Computed values

Compound & Symmetry & System & Theory & Remark & E(+1/0) - E$_{VBM}$ [eV] & E$_{CBM}$ - E(+1/0) [eV] \\
\hline
Cu2CdSnTeSe3 & Cm & Pr on Cd's site & r2SCAN+rVV10 with HSE06 band edges & 4f levels left out & 0.59 & 0.01 \\